Computed values

gas-phase ligand exchange Ru(C2H5)Cp(CO)2 + AlCl3 → Ru(C2H5)Cl(CO)2 + AlCpCl2; ωB97M-V//ωB97X-D3(BJ); Eckart tunneling factor at the highest transition state (100 °C): 1; Eckart tunneling factor at the highest transition state (200 °C): 1; Eckart tunneling factor at the highest transition state (300 °C): 1; Eckart tunneling factor at the highest transition state (400 °C): 1
gas-phase oxidative addition Ru(chd)(CO)2 + NH3 → RuH(NH2)(chd)(CO)2, chd: 1,3-cyclohexadiene; ωB97M-V//ωB97X-D3(BJ); Eckart tunneling factor at the highest transition state (100 °C): 1.9; Eckart tunneling factor at the highest transition state (200 °C): 1.5; Eckart tunneling factor at the highest transition state (300 °C): 1.3; Eckart tunneling factor at the highest transition state (400 °C): 1.2